DFT-r2SCAN run on Zr3AuIn2 (P4/mmm) finished: compression modulus = 111 GPa
DFT-r2SCAN run on Mg3(BO3)F3 (P63/m) finished: compression modulus = 117 GPa
r²SCAN+rVV10 run on AlGeSe (R-3m) finished: compression modulus = 38 GPa
r²SCAN+rVV10 run on C11H11N3O2S (P-1) finished: compression modulus = 12 GPa
DFT-r2SCAN run on Gd2WO6 (P212121) finished: compression modulus = 142 GPa
DFT-r2SCAN run on TiTaMo2 (Fm-3m) finished: compression modulus = 209 GPa
DFT-r2SCAN run on Ca3Ni4Al7 (C2/m) finished: compression modulus = 84 GPa
r²SCAN+rVV10 run on C11H11ClN2Sn (P-1) finished: compression modulus = 11 GPa